DFT results

amorphous InGaZnO4, O atom (bonded to 1 In, 1 Ga and 1 Zn; 3.21 Å from the defect) at an O vacancy holding one H (charge -1; as H on metal; the missing O was bonded to 3 In and 1 Ga; nearest metals Ga at 1.5 Å, Zn at 1.9 Å, Ga at 2.2 Å, Zn at 3.2 Å and Ga at 3.3 Å); LAK on r2SCAN geometries (remark: such values missed their lab check; a learned potential made the glass; metals trap two of the electrons, and in HSE06 such forms are almost never as stable as charge +1; the sign means little, as η is near 1); electric quadrupole coupling constant C_Q of the O-17 nucleus: -5.01 MHz